Computed values

Compound; Space group; Case; Method; Result
Cd2PCl; I-42d; (102) surface; DFT-r2SCAN; γ_surf 0.42 J/m2
CaMgSe2; R-3m; -; r²SCAN+rVV10; volume per atom 22.9 Å3/atom